Simulation summary

| Crystal | Symmetry | Case | Theory | Remark | Result |
|---|---|---|---|---|---|
| Nb6AlGaC2 | Amm2 | - | DFT-r2SCAN | - | average DOS within approximately ±0.4 eV of the Fermi level 0.424 states/eV per atom; mixing energy relative to Nb3GaC and Nb3AlC in the Cmcm structure -0.195 meV per atom |
| S4SnV | C2/m | two-dimensional (2D) nanosheet, 1L nanosheet | rVV10 | - | computed electronic band gap 0.00 eV |
| BrCl2LiMg | P21/m | neutral point defect v_{Mg}, 30-atom simulation cell | DFT-HSE06 | - | computed maximum gap around the Fermi energy 3.445 eV; computed energy of the lowest unoccupied state relative to the highest occupied state 2.216 eV |
| AlCCr2 | R3m | (11-20) surface, film thickness 8.4 Å | DFT-PBEsol | - | γ_surf 2.89 J m⁻² |
| Hf2Pd | Fd-3m | neutral point defect v_{Pd}, 24-atom simulation cell | DFT-HSE06 | - | average DOS within approximately ±0.4 eV of the Fermi level 0.716 states/eV per atom |
| ZrTaIr2 | P4/mmm | (110) surface, 8.4 Å film | r2SCAN+SOC | - | γ_surf 2.43 J m⁻² |
| AlIn2N7Sc4 | C2/m | point defect Ti_{Sc} (site 2 of 2), substituted fraction x = 1/8 | DFT-HSE06 | - | computed maximum gap around the Fermi energy 1.523 eV; computed energy of the lowest unoccupied state relative to the highest occupied state 0.000 eV |
| delafossite CoO2Pt | - | point defect F_{O}, substituted fraction x = 1/14 | r2SCAN+rVV10 | - | average DOS within approximately ±0.4 eV of the Fermi level 0.333 states/eV per atom |
| Ba2CoNZn | P4/mmm | point defect Ga_{Co}, substituted fraction x = 1/6 | DFT-PBEsol | - | substitutional energy 0.74 eV |
| Cu4RhTa | F-43m | point defect Ir_{Rh}, substituted fraction x = 1/4 | HSEsol | - | average DOS within approximately ±0.4 eV of the Fermi level 0.201 states/eV per atom |
| C2PSbSc4 | P-6m2 | point defect As_{Sb}, substituted fraction x = 1/4 | DFT-HSE06 | doubtful: it includes the strain energy of another functional's geometry | substitutional energy 0.03 eV |
| Mo2O8Zr | P-3m1 | - | RS-DDH | - | computed maximum gap around the Fermi energy 5.288 eV; computed energy of the lowest unoccupied state relative to the highest occupied state 5.288 eV |